Simulation summary

Task: estimate the r2SCAN result for Zr3Nb2Ir3 (#193).
Answer: mean interband ε2 from 800 to 2500 nm 36

Q: What does r2SCAN give for ZrTi3Pd12 (#123)?
A: The mean interband ε2 from 800 to 2500 nm is 25.

Task: estimate the r2SCAN result for Ti8In4BN3 (P-3m1).
Answer: mean interband ε2 from 800 to 2500 nm 31

Task: estimate the r2SCAN result for MnZnGa2 (#123).
Answer: mean interband ε2 from 800 to 2500 nm 42

Q: What does r2SCAN give for LaIr6Ge3Si (#187)?
A: The mean interband ε2 from 800 to 2500 nm is 27.

Q: What does r2SCAN give for Y3SnN (#221)?
A: The mean interband ε2 from 800 to 2500 nm is 15.

Q: What does r2SCAN give for Ca2Rh2GeSi (#99)?
A: The mean interband ε2 from 800 to 2500 nm is 19.

Task: estimate the r2SCAN result for Au7ZnAl2 (#139).
Answer: mean interband ε2 from 800 to 2500 nm 51

Task: estimate the r2SCAN result for Zr4AlGe (P4/mcc).
Answer: mean interband ε2 from 800 to 2500 nm 32

Q: What does r2SCAN give for Sr2GaSi (P21/m)?
A: The mean interband ε2 from 800 to 2500 nm is 8.2.

Q: What does r2SCAN give for W6MoCr (#65)?
A: The mean interband ε2 from 800 to 2500 nm is 51.

Q: What does r2SCAN give for Zr2Ni3CuAl2 (#156)?
A: The mean interband ε2 from 800 to 2500 nm is 26.

Task: estimate the r2SCAN result for ScRhSi (Pnma).
Answer: mean interband ε2 from 800 to 2500 nm 29

Q: What does r2SCAN give for Ho2Mo3Si4 (#14)?
A: The mean interband ε2 from 800 to 2500 nm is 34.

Q: What does r2SCAN give for KMg3In2 (#71)?
A: The mean interband ε2 from 800 to 2500 nm is 22.

Task: estimate the r²SCAN+rVV10 result for TaPtSe5 (#63).
Answer: mean interband ε2 from 800 to 2500 nm 17